{"formula": "monoclinic GeSi4C4Sn", "sg": "Cm", "case": "neutral antisite C on the Si sublattice (C_Si) (4-fold site), 30-atom cell, from the pure elements", "xc": "rev-vdW-DF2", "remark": "doubtful: it includes the strain energy of another functional's geometry", "formation enthalpy [eV]": 3.73}
{"formula": "CaPdIn5", "sg": "P4/mmm", "case": "neutral In vacancy (12-fold site), 28-atom cell, from the pure elements", "xc": "r²SCAN+SOC", "remark": "doubtful: it includes the strain energy of another functional's geometry", "formation enthalpy [eV]": 0.98}
{"formula": "IrNiCu2Al4", "sg": "Cmm2", "case": "neutral Ir-on-Ni antisite, 32-atom cell, from the pure elements", "xc": "DFT (PBEsol)", "formation enthalpy [eV]": -1.20}
{"formula": "La2Ru2Zn", "sg": "C2/m", "case": "neutral La-on-Ru antisite, 30-atom cell, from the pure elements", "xc": "DFT (PBEsol)", "formation enthalpy [eV]": 1.00}
{"formula": "hexagonal CaHfCu4Al2", "sg": "P-6m2", "case": "neutral Hf monovacancy (V_Hf), 32-atom cell, from the pure elements", "xc": "GAM", "remark": "doubtful: it includes the strain energy of another functional's geometry", "formation enthalpy [eV]": 3.43}
{"formula": "hexagonal Sc10Sb3As3", "sg": "P-62m", "case": "neutral antisite Sc on the As sublattice (Sc_As), 32-atom cell, from the pure elements", "xc": "DFT (PBEsol)", "formation enthalpy [eV]": 4.03}
{"formula": "tetragonal Au3Ag12In", "sg": "P4/mmm", "case": "neutral antisite In on the Ag sublattice (In_Ag) (site 4 of 5), 32-atom cell, from the pure elements", "xc": "DFT (r2SCAN)", "formation enthalpy [eV]": -0.28}
{"formula": "tetragonal CaMgCu", "sg": "P4/nmm", "case": "neutral C interstitial defect (C_i), 48-atom cell, from the pure elements", "xc": "DFT (PBEsol)", "formation enthalpy [eV]": 1.44}